With PET-OMat-S (machine-learned potential), we obtain for Pd2Co3NiO6 in C2/m a VRH shear modulus G of 71.76 GPa, a VRH Young's modulus of 188.6 GPa, an isotropic Poisson ratio (VRH) of 0.314, a polycrystalline longitudinal sound velocity of 6.045 km/s, a transverse elastic wave velocity in the polycrystal of 3.148 km/s and a Debye characteristic temperature from elastic data of 480.4 K. Calculations on rhombohedral Cu₂InAlO₄ in R3̄m, #166 with SevenNet-0 (machine-learned potential) yield a VRH shear modulus G of 37.47 GPa, a VRH Young's modulus of 103.1 GPa, a stiffness matrix element C11 of 164.5 GPa, a stiffness matrix element C12 of 84.89 GPa, a stiffness matrix element C13 of 107.3 GPa and a stiffness matrix element C33 of 451.2 GPa. With MACE-MPA-0 (machine-learned potential), we obtain for monoclinic TaW₂Ge₂Si₄ in Cm, #8 a VRH shear modulus G of 155.9 GPa, a VRH Young's modulus of 380.6 GPa, an isotropic Poisson ratio (VRH) of 0.221, a polycrystalline longitudinal sound velocity of 6.472 km/s, a transverse elastic wave velocity in the polycrystal of 3.874 km/s and a Debye characteristic temperature from elastic data of 525.5 K. With MACE-MPA-0 (machine-learned potential), we obtain for trigonal MgSn₂Br₆ in P3̄1m, #162 a VRH shear modulus G of 8.32 GPa, a VRH Young's modulus of 22.71 GPa, a stiffness matrix element C11 of 37.76 GPa, a stiffness matrix element C12 of 25.78 GPa, a stiffness matrix element C13 of 22.40 GPa and a stiffness matrix element C33 of 37.32 GPa. Calculations on HgPb2Sn in Cm with PET-OMAD-S (machine-learned potential) (remark: doubtful) yield a VRH shear modulus G of 6.46 GPa, a VRH Young's modulus of 18.47 GPa, a highest Γ-point phonon frequency of the simulation cell of 97.60 1/cm, an isotropic Poisson ratio (VRH) of 0.430, a polycrystalline longitudinal sound velocity of 2.178 km/s and a transverse elastic wave velocity in the polycrystal of 0.763 km/s. With PET-OMAD-S (machine-learned potential), we obtain for In3AsP2 in Cmc21 a VRH shear modulus G of 27.96 GPa, a VRH Young's modulus of 72.68 GPa, a highest Γ-point phonon frequency of the simulation cell of 323.2 1/cm, an isotropic Poisson ratio (VRH) of 0.300, a calculated Vickers hardness (empirical relation) of 4.222 GPa and a polycrystalline longitudinal sound velocity of 4.396 km/s. With PET-MAD-S 1.6 (machine-learned potential), we obtain for cubic TaMo in Pm3̄m, #221 a VRH shear modulus G of 76.37 GPa, a VRH Young's modulus of 201.1 GPa, a mixing enthalpy (reference states: Mo and Ta, both in space group Im3̄m) of -209.6 meV atom⁻¹, an isotropic Poisson ratio (VRH) of 0.317, a polycrystalline longitudinal sound velocity of 4.560 km/s and a transverse elastic wave velocity in the polycrystal of 2.361 km/s. With MACE-MPA-0 (machine-learned potential), we obtain for rhombohedral K₄ZnAsP in R3m, #160 a VRH shear modulus G of 7.74 GPa, a VRH Young's modulus of 19.77 GPa, a highest Γ-point phonon frequency of the simulation cell of 380.8 1/cm, an isotropic Poisson ratio (VRH) of 0.276, a polycrystalline longitudinal sound velocity of 3.394 km/s and a transverse elastic wave velocity in the polycrystal of 1.887 km/s.